Calculated properties

| Compound | Space group | Functional | Remark | Formation energy referenced to the R3m phases of CdAlBiTe and ZnAlBiTe [meV atom⁻¹] |
|---|---|---|---|---|
| Zn2CdAl3Bi3Te3 | Cm | rev-vdW-DF2 | doubtful: it includes the strain energy of another functional's geometry | -1.378 |